Computed values

MeCHO adsorbed on Si0.5Ge0.5(100)-(2×1), with one H on each dimer atom, molecular adsorption, coverage 0.82 nm⁻² | r²SCAN+rVV10 (remark: one random arrangement of the alloy; at best metastable, as a reacted form is lower in r2SCAN+rVV10) | smallest interatomic distance between non-bonded adsorbate O and surface Ge atoms: 3.13 Å | largest Δr(C–O) upon adsorption: 0.006 Å | largest change in C–C bond distance upon adsorption: -0.004 Å | largest Δr(C–H) upon adsorption: -0.003 Å